First-principles data

At the LDA level, the (11-20) surface of GaAlN2 [P3m1] (7.9 Å film) (remark: doubtful: it includes the strain energy of another functional's geometry) shows an E_surf of 2.27 J m-2.